Computed values

* PbHg4S3Se2 in I4mm, #107: PET-OMAD-S (machine-learned potential) bulk modulus 62 GPa
* YFeB in P4/nmm, #129: PET-OMat-S (machine-learned potential) bulk modulus 69 GPa
* Ti4GaC2O in P-6m2: PBEsol bulk modulus 187 GPa
* Cr2RhPt in Cmmm, #65: PBEsol (remark: not the ground state; doubtful) bulk modulus 292 GPa
* Pb2HgSSe2 in Cmc21: r2SCAN bulk modulus 24 GPa
* BaSrGa4 in P2/m, #10: SevenNet-0 (machine-learned potential) bulk modulus 35 GPa
* TiMn2Ga in P4/mmm, #123: MACE-MPA-0 (machine-learned potential) bulk modulus 120 GPa
* Ni2Ag2Cu3Al3 in Cm, #8: EAM (force field) bulk modulus 99 GPa
* V4Mn in I4/m: r2SCAN bulk modulus 216 GPa
* ScAs in P63/mmc, on the lattice of ScSb: r2SCAN bulk modulus 34 GPa
* ZrCdAl2 in P4/mmm, #123, using the ZrGaAl2 cell parameters: MACE-MPA-0 (machine-learned potential) bulk modulus 164 GPa
* CaZn2Ga in R-3m, #166, using the CaCu2Ga cell parameters: r2SCAN bulk modulus 70 GPa
* Ru3CoPtNi in P4mm, #99: SevenNet-l3i5 (machine-learned potential) bulk modulus 233 GPa
* Be3HgS4 in P-43m, #215: r2SCAN bulk modulus 86 GPa
* HfRuBr6 in P-31m, #162: LDA bulk modulus 21 GPa
* CoIrNiSi6 in P3m1, #156: MACE-MPA-0 (machine-learned potential) bulk modulus 175 GPa